First-principles data

Mo₂Zn₉Ga₃ (space group #164); r²SCAN; number of electrons in occupied 4p states per Ga atom: 2.4; DOS-weighted average of E − EF over occupied Ga 4p states: -4.27 eV
MgAgAu₄ (space group #12); r²SCAN; reflectivity for light of wavelength 450 nm: 47 %; reflectivity for light of wavelength 550 nm: 78 %; reflectivity for light of wavelength 633 nm: 83 %; reflectivity for light of wavelength 650 nm: 84 %
CaNi₃(CO₃)₄ (space group #155); r2SCAN+U; incompressibility: 129 GPa
CaCu₄Si₂ (space group #140); r²SCAN; ⟨q_Bader⟩(Ca): 1.38 e; ⟨q_Bader⟩(Cu): -0.23 e; ⟨q_Bader⟩(Si): -0.23 e
Na₄Ce₃TbS₈ (space group #166); r²SCAN; average volume per atom: 24.4 Å3/atom
Y₂Pt₄Ge₃Sb (space group #115); r²SCAN; average interband ε₂ between 800 and 2500 nm: 26
Cs₂Cu₅Se₄ (space group #63); r²SCAN; avg. Bader vol. (Cs): 35.4 Å³; avg. Bader vol. (Cu): 13.8 Å³; avg. Bader vol. (Se): 29.4 Å³
YMgInAl (space group #47); r²SCAN; stiffness coefficient c44: 56.1 GPa; stiffness coefficient c55: 59.9 GPa; stiffness coefficient c66: 56.1 GPa
La₂Cr₂C₃ (space group #12); r²SCAN; number of electrons in occupied 5d states per La atom: 2.1; number of electrons in occupied 4f states per La atom: 0.2; DOS-weighted average of E − EF over occupied La 4f states: -2.14 eV; number of electrons in occupied 3d states per Cr atom: 4.9; DOS-weighted average of E − EF over occupied Cr 3d states: -2.66 eV; number of electrons in occupied 2p states per C atom: 3.2
PbCoPaO₅ (space group #15); r2SCAN+U shifted to the HSE06 gap; principal refractive index at 589 nm (axis inclined 17° to c): 2.18; principal refractive index at 589 nm (40° from a): 2.30; refractive index along the b axis at 589 nm: 2.31
NdB6 (space group Pm-3m); r²SCAN; EFG Vzz (Nd): 0.00 ×10²¹ V/m²; EFG Vzz (B): -1.09 ×10²¹ V/m²; B quadrupolar asymmetry parameter ηQ: 0.00; magnitude of the B quadrupole coupling constant: 1.07 MHz; max. NQR freq. (B): 0.537 MHz
Tl₂PtBr₄Cl₂ (space group #12); r2SCAN+rVV10 shifted to the HSE06 gap; calculated blueshift of the absorption onset from the bandgap: 0.52 eV; direct absorption onset at α = 10 μm⁻¹: 3.08 eV; direct contribution to the absorption coefficient at 589 nm: 0.00 per μm; η_max of an ideal 0.5 μm thick solar cell (direct transitions only): 10.2 %